Task: estimate the r2SCAN with HSE06's shift result for amorphous As16Se78Te6 (remark: a learned potential made the glass).
Answer: index of refraction at 1550 nm 2.914

Task: estimate the r2SCAN+rVV10 result for hafnium silicon aluminum oxynitride glass (Si/(Hf+Si+Al) = 0.28, Al/(Hf+Si+Al) = 0.05, N/(N+O) = 0.5) (remark: a learned potential made the glass).
Answer: harmonic lattice specific heat CV at 100 K 0.118 J/g·K, harmonic lattice specific heat CV at 150 K 0.176 J/g·K, harmonic lattice specific heat CV at 200 K 0.224 J/g·K, harmonic lattice specific heat CV at 250 K 0.263 J/g·K, harmonic lattice specific heat CV at 300 K 0.293 J/g·K and harmonic lattice specific heat CV at 400 K 0.335 J/g·K

Q: What does r2SCAN+rVV10 give for Ge₀.₁₇Sb₀.₃₅Se₀.₄₈ glass (remark: a learned potential made the glass; this method failed its lab check; its conductivities tend to be low)?
A: The Allen–Feldman thermal conductivity κAF at T = 600 K is 0.152 W/m-K.

Task: estimate the r2SCAN+rVV10 result for Sb₀.₁₆S₀.₈₄ glass (remark: a learned potential made the glass; its conductivities tend to be high).
Answer: Cahill-Pohl minimum thermal conductivity at 300 K 0.31 W/m-K, high-temperature minimum thermal conductivity (Cahill model) 0.32 W/m-K, vL 2.48 km/s and transverse elastic wave velocity 1.33 km/s

Q: What does r2SCAN meta-GGA give for amorphous Sn79Si21 oxide (remark: a learned potential made the glass)?
A: The ε(0) is 12.512.

Q: What does r2SCAN+rVV10 give for amorphous Si37Ge10Te53 (remark: a learned potential made the glass)?
A: The mean Born effective charge (BEC) on germanium atoms is 1.64 e, the mean Born effective charge (BEC) on silicon atoms is 1.26 e and the mean Born effective charge (BEC) on tellurium atoms is -1.18 e.

Task: estimate the r2SCAN+rVV10 result for Hf₀.₈Ta₀.₁₅La₀.₀₅O₂.₀₅ glass (remark: a learned potential made the glass).
Answer: clamped-ion relative permittivity 4.41 and static permittivity εs 20.1

Q: What does r2SCAN+rVV10 give for Si₀.₅₇Ge₀.₂₉Ca₀.₁₄O₁.₈₆ glass (remark: a learned potential made the glass; this method failed its lab check; its conductivities tend to be low)?
A: The Allen–Feldman thermal conductivity κAF at T = 100 K is 0.417 W/m-K, the Allen–Feldman thermal conductivity κAF at T = 150 K is 0.547 W/m-K, the Allen–Feldman thermal conductivity κAF at T = 200 K is 0.629 W/m-K, the Allen–Feldman thermal conductivity κAF at T = 250 K is 0.686 W/m-K, the Allen–Feldman thermal conductivity κAF at T = 400 K is 0.784 W/m-K and the Allen–Feldman thermal conductivity κAF at T = 500 K is 0.820 W/m-K.